DFT results

PBE+D3(BJ) run on rhombohedral SiC3 in R3m, (11-20)-oriented surface, film thickness 8.5 Å finished: vacuum work function = 4.81 eV